Calculated properties

| formula | space group | system | theory | remark | highest phonon wavenumber at q = 0 (without LO–TO splitting) [cm^-1] |
|---|---|---|---|---|---|
| ordered Ge0.75Si0.25 | R3m | +3.6% [0001]/[11-20] shear strain | Tersoff (force field) | without LO-TO splitting | 434 |